First-principles data

## Y6Mg5Si4 in Immm, (001) surface
DFT-r2SCAN results
surface energy γ: 0.9 J/m²

## Al15Ti8IrO40(1-10) surface in P1, No. 1
DFT-r2SCAN results
surface energy γ: 1.1 J/m²

## K2Hf2SnO7(001) surface in Pnma, No. 62
DFT-r2SCAN results
surface energy γ: 0.7 J/m²

## kesterite Cu2BeSnSe4(101) surface
DFT-r2SCAN results
surface energy γ: 0.4 J/m²

## SrCa2Ti2O7(010) surface in Cmc21, No. 36
DFT-r2SCAN results
remark: perhaps lowered by a distortion
surface energy γ: 1.1 J/m²

## Cu16Mg7PtSi8Se24S8(001) surface in Cm, No. 8
DFT-r2SCAN results
remark: may be polar
surface energy γ: 0.5 J/m²

## zinc monouranate (ZnUO4) in Pbcn, No. 60, (101) slab
DFT-r2SCAN results
surface energy γ: 0.9 J/m²

## Li2Cu2HgZnSn2S8(101) surface in P-4, No. 81
DFT-r2SCAN results
remark: may be polar
surface energy γ: 0.5 J/m²